Simulation summary

According to PET-OMat-S (machine-learned potential), orthorhombic AlCo2CuGaTi (#25) (Pmm2 ordering, 0% unlike pairs) has an energy relative to the Pmm2 order with 50% unlike pairs of -2.278 meV/atom.